When AsSbSr3 (P2_1/c, No. 14) is calculated with r2SCAN+rVV10, the ΔE(VB1–VB2) is 0.07 eV.
We ran r2SCAN meta-GGA on O6PbSnW (P-31c, No. 163) and found that its ΔE(VB1–VB2) is 1.17 eV.
When Ag2TeS (Cm) is calculated with r2SCAN+rVV10, the ΔE(VB1–VB2) is 0.81 eV.
We ran r2SCAN meta-GGA on K2O21V8 (C2/m, No. 12) and found that its ΔE(VB1–VB2) is 0.03 eV.
We ran r2SCAN+rVV10 on BrSb2Te (R-3m, No. 166) and found that its ΔE(VB1–VB2) is 0.36 eV.
We ran r2SCAN meta-GGA on Ba2Li3N4Nb (C2/c, No. 15) and found that its ΔE(VB1–VB2) is 0.00 eV.
We ran r2SCAN+rVV10 on Cl6PRb (C2/c, No. 15) and found that its ΔE(VB1–VB2) is 0.02 eV.
We ran r2SCAN+rVV10 on PbGa2Br4 (Cmmm) and found that its ΔE(VB1–VB2) is 2.26 eV.
When lutetium disilicate (Lu2Si2O7) (P2_1/c, No. 14) is calculated with r2SCAN meta-GGA, the ΔE(VB1–VB2) is 0.00 eV.
When In5S8Tl (Cm, No. 8) is calculated with r2SCAN meta-GGA, the ΔE(VB1–VB2) is 0.01 eV.
We ran r2SCAN meta-GGA on lanthanum tantalum oxynitride (LaTaON2) (P1, No. 1) and found that its ΔE(VB1–VB2) is 0.03 eV.
We ran r2SCAN meta-GGA on CaHf(PO4)2 (Pnma) and found that its ΔE(VB1–VB2) is 0.00 eV.
We ran r2SCAN meta-GGA on AuSiP (R3m) and found that its ΔE(VB1–VB2) is 0.70 eV.
We ran r2SCAN meta-GGA on caesium aluminium molybdate (CsAlMo2O8) (P-3m1, No. 164) and found that its ΔE(VB1–VB2) is 0.08 eV.
When Rb3Th2NpN6 (C2/m) is calculated with r2SCAN meta-GGA, the ΔE(VB1–VB2) is 0.54 eV.
When Ba2K2O3 (C2/m, No. 12) is calculated with r2SCAN+rVV10, the ΔE(VB1–VB2) is 0.00 eV.
When TlPmMgBr6 (P-31c) is calculated with r2SCAN+rVV10, the ΔE(VB1–VB2) is 0.45 eV.
When LiPaRb2Te4 (P2/m, No. 10) is calculated with r2SCAN+rVV10, the ΔE(VB1–VB2) is 0.05 eV.
We ran r2SCAN meta-GGA on AtBiO2Pb (I4mm, No. 107) and found that its ΔE(VB1–VB2) is 0.50 eV.
When Br6Na2Te (R-3, No. 148) is calculated with r2SCAN+rVV10, the ΔE(VB1–VB2) is 0.43 eV.
When AuCuO4Y2 (P-6m2, No. 187) is calculated with r2SCAN meta-GGA, the ΔE(VB1–VB2) is 0.15 eV.
We ran r2SCAN+rVV10 on BrCs3H2 (P-3m1, No. 164) and found that its ΔE(VB1–VB2) is 0.38 eV.
We ran r2SCAN meta-GGA on F6GaKZn (Imma, No. 74) and found that its ΔE(VB1–VB2) is 0.65 eV.
We ran r2SCAN meta-GGA on Na6Zn(SO4)4·2H2O (P-1, No. 2) and found that its ΔE(VB1–VB2) is 0.01 eV.